With PBE+U, we obtain for Ca2Co2SiO7 [P-421m] a net magnetic moment μ of 0.00 μ_B/atom.
With PBE, we obtain for orthorhombic WV<sub>3</sub>O<sub>8</sub> [Pmmm, orthorhombic] a net magnetic moment μ of 0.35 μ_B/atom.
Experimentally, CoPt (tetragonal, P4/mmm) has a saturation moment per atom of 1.18 μB. With PBEsol, we obtain for L11 CoPt a net magnetic moment μ of 1.06 μ_B/atom.
With LDA, we obtain for Co4NiGe [P-6m2] (at 2.5 GPa) a net magnetic moment μ of 0.81 μ_B/atom.
Calculations on FeCo2S4 [C2/m] with SCAN yield a net magnetic moment μ of 0.29 μ_B/atom.
With LDA, we obtain for hexagonal MnSe [P6<sub>3</sub>/mmc, hexagonal] a net magnetic moment μ of 0.00 μ_B/atom.
Calculations on CrNbO4 [Cmmm] (+0.75% uniaxial strain along [010]) with HSE06 yield a net magnetic moment μ of 0.50 μ_B/atom.
With PBE+U, we obtain for tetragonal K<sub>2</sub>CoP<sub>2</sub>O<sub>7</sub> [P-42<sub>1</sub>m, tetragonal] a net magnetic moment μ of 0.00 μ_B/atom.
Calculations on RuFe4 [Fmmm] (+5.4% shear strain between [001] and [100]) with PBEsol yield a net magnetic moment μ of 1.96 μ_B/atom.
With MS2, we obtain for H12CuSnN2O6 [P-1] a net magnetic moment μ of 0.05 μ_B/atom.
With PBE+U, we obtain for monoclinic Sr<sub>4</sub>TiV<sub>3</sub>O<sub>12</sub> [C2/m, monoclinic] a net magnetic moment μ of 0.15 μ_B/atom.
Calculations on tetragonal RbCuAlN<sub>2</sub> [P-4m2, tetragonal] (+1% (001) biaxial strain, out-of-plane dimension fixed) with LDA yield a net magnetic moment μ of 0.15 μ_B/atom.